crystal & symmetry & system & method & remark & result \\
\hline
BAlAs2 & P3m1 & - & HSE06@PBE & - & calculated E$_g$ 0.9 eV \\
ordered Si$_{1.5}$Ge$_{0.5}$C & I$\bar{4}$m2, tetragonal & (100) facet, 9.8 Å thick layer & GGA-PBE & doubtful: it includes the strain energy of another functional's geometry & E$_{surf}$ 1.0 J/m2 \\
C1 Mo1 N1 Ta1 & P$\bar{6}$m2, hexagonal & (11$\bar{2}$0) facet, 10.8 Å thick layer & DFT-LDA & - & density of electronic states g(E) within roughly 0.2 eV on either side of the Fermi level 0.463 states/eV per atom \\
Co1 Mn1 Ti2 & Fm$\bar{3}$m, cubic & neutral vacant titanium site (Va$_\text{Ti}$), 32-atom supercell, referenced to the pure elements & r²SCAN+rVV10 & doubtful: it includes the strain energy of another functional's geometry & formation enthalpy 4.2 eV \\
zinc silicon phosphide & P3m1, trigonal & (11$\bar{2}$0) facet, 3.7 Å thick layer & PBE+D3(BJ) & doubtful: it includes the strain energy of another functional's geometry & E$_{surf}$ 0.7 J/m2 \\
B1 In1 N2 & Cm, monoclinic & - & GGA-PBE & - & direction-averaged hole mass m$_h$ (harmonic mean) 0.369 m_e; highest Γ-point phonon frequency of the simulation cell 1028 cm^-1 \\
Au1 Cu2 Sn1 & Ama2, orthorhombic & (100) facet, 8.9 Å thick layer & SevenNet-l3i5 (machine-learned potential) & - & E$_{surf}$ 0.7 J/m2 \\
C3 Nb2 Ti1 & Immm, orthorhombic & (010) facet, 8.9 Å thick layer & GGA-PBE & - & density of electronic states g(E) within roughly 0.2 eV on either side of the Fermi level 0.263 states/eV per atom \\
InGaTe5 & I-4 & - & GGA-PBEsol & doubtful & mean clamped-ion dielectric constant 16.85; long-wavelength refractive index n$_∞$ averaged over polarisation directions 4.104 \\
ordered Cd$_{0.6}$Hg$_{0.4}$Se$_{0.4}$Te$_{0.6}$ & Cm, monoclinic & - & GGA-PBEsol & - & length of lattice vector a 7.789 Å; unit-cell parameter b 4.497 Å; lattice parameter c 18.49 Å \\
MgCu4Sn & F-43m & Bi substituting for Sn, 1 in 4 & SevenNet-l3i5 (machine-learned potential) & - & ΔE$_{sub}$ 0.5 eV \\
In3AlO6 & R3 & neutral Al interstitial, 40-atom cell & GGA-PBE & - & largest displacement magnitude among host-lattice atoms 0.696 Å \\